DFT results

monoclinic Pd2Hf3Si4 in C2/m, monoclinic | PET-OMat-S (machine-learned potential) | elastic-constant Debye temperature T_D: 323.8 K
LaNdAl2O2Se4 in Cm | MACE-MPA-0 (machine-learned potential) | elastic-constant Debye temperature T_D: 329.8 K
hexagonal In3P2As in P63mc, hexagonal | DFT (PBEsol) | elastic-constant Debye temperature T_D: 271.5 K
monoclinic Mo2Pt4Ni3 in C2/m, monoclinic | MACE-MPA-0 (machine-learned potential) | elastic-constant Debye temperature T_D: 368.2 K
orthorhombic BaZnInGa2 in Imm2, orthorhombic | DFT (PBEsol) | elastic-constant Debye temperature T_D: 251.3 K
monoclinic ZnCdV2O7 in C2, monoclinic | PET-OMAD-S (machine-learned potential) | elastic-constant Debye temperature T_D: 326.4 K
hexagonal BaAl2Ga2O7 in P63/m, hexagonal | MACE-MPA-0 (machine-learned potential) | elastic-constant Debye temperature T_D: 530.9 K
rhombohedral MgCd3S2Se2 in R3m, rhombohedral | DFT (PBEsol) | elastic-constant Debye temperature T_D: 211.9 K
tetragonal Ca3PClI2 in P4/mmm, tetragonal | DFT (PBEsol) | elastic-constant Debye temperature T_D: 273.3 K
Ta4Pt4AlIn3 in P-43m | hybrid DFT (HSE06) | elastic-constant Debye temperature T_D: 306.2 K
monoclinic Sc2AlNbO7 in Cm, monoclinic | DFT (PBEsol) | elastic-constant Debye temperature T_D: 508.8 K
cubic TaMnRuGa in F-43m, cubic | DFT (PBEsol) | elastic-constant Debye temperature T_D: 409.8 K
tetragonal NaAgAl2Se4 in I-4, tetragonal | MACE-MPA-0+D3(BJ) (machine-learned potential) | elastic-constant Debye temperature T_D: 164.0 K
monoclinic Ba4SrCaO6 in C2/m, monoclinic | MACE-MPA-0 (machine-learned potential) | elastic-constant Debye temperature T_D: 333.1 K
tetragonal Hf4Ni4Al2SbAs in I-4, tetragonal | DFT (r2SCAN) | elastic-constant Debye temperature T_D: 382.9 K
monoclinic Pd7Au2 in C2/m, monoclinic | PET-OMAD-S (machine-learned potential) | elastic-constant Debye temperature T_D: 227.6 K
W2BC2 in Imm2 | PET-MAD-S 1.6 (machine-learned potential) | elastic-constant Debye temperature T_D: 486.4 K
orthorhombic Ba6Au3As2P in Immm, orthorhombic | DFT (PBEsol) | elastic-constant Debye temperature T_D: 192.7 K
monoclinic Sc2FeSiGe in C2/m, monoclinic | DFT (PBEsol) | elastic-constant Debye temperature T_D: 504.7 K
monoclinic Y5Ta2O12 in C2/m, monoclinic | MACE-MPA-0 (machine-learned potential) | elastic-constant Debye temperature T_D: 434.6 K
monoclinic CoNiInSb in P21, monoclinic | DFT (PBEsol) | elastic-constant Debye temperature T_D: 188.8 K
orthorhombic RuCoCu4Au3 in Imm2, orthorhombic | PET-OMat-S (machine-learned potential) | elastic-constant Debye temperature T_D: 244.1 K
orthorhombic Fe3PtNi4 in Cmmm, orthorhombic | MACE-MPA-0 (machine-learned potential) | elastic-constant Debye temperature T_D: 411.8 K
Ni10InSn5 in Immm | PET-OMat-S (machine-learned potential) | elastic-constant Debye temperature T_D: 258.0 K
orthorhombic CaZnO2 in Pnma, orthorhombic | MACE-MPA-0 (machine-learned potential) | elastic-constant Debye temperature T_D: 491.8 K
trigonal Pd2CuIn in P3m1, trigonal | DFT (PBEsol) | elastic-constant Debye temperature T_D: 262.8 K
Fe3Co3Ni2 in Fmmm | DFT (PBEsol) | elastic-constant Debye temperature T_D: 499.3 K
orthorhombic Na4CuAgCl6 in Cmmm, orthorhombic | DFT (r2SCAN) | elastic-constant Debye temperature T_D: 267.2 K
monoclinic NiNbO4 in C2/m, monoclinic | DFT (PBEsol) | elastic-constant Debye temperature T_D: 501.7 K
tetragonal NaAgGaBO4 in I-4, tetragonal | MACE-MPA-0 (machine-learned potential) | elastic-constant Debye temperature T_D: 442.7 K
orthorhombic Sr4AlGa5 in Amm2, orthorhombic | PET-OMAD-S (machine-learned potential) | elastic-constant Debye temperature T_D: 242.6 K
trigonal HgZn2S3 in P3m1, trigonal | DFT (LDA) | elastic-constant Debye temperature T_D: 247.3 K